r2SCAN meta-GGA run on CaSn(OH)2Br2 [P3m1] finished: electron effective mass m* = 0.49 mₑ
r2SCAN meta-GGA run on Y2MnC4 (yttrium manganese carbide) [P-1] finished: Y 4d orbital occupancy per atom = 1.9, centroid of the occupied Y 4d PDOS (EF = 0) = -3.70 eV, Mn 3d orbital occupancy per atom = 5.7, centroid of the occupied Mn 3d PDOS (EF = 0) = -2.49 eV, C 2p orbital occupancy per atom = 3.2, centroid of the occupied C 2p PDOS (EF = 0) = -4.89 eV
r²SCAN+rVV10 run on CsCaTaS4 (cesium calcium tantalum sulfide) [P21/m] finished: calculated smallest direct gap = 2.86 eV, calculated band gap including spin-orbit coupling = 2.78 eV
r2SCAN meta-GGA run on intermetallic Nb2PdPt9 [P4/mmm] finished: D(EF) = 0.57 per eV per atom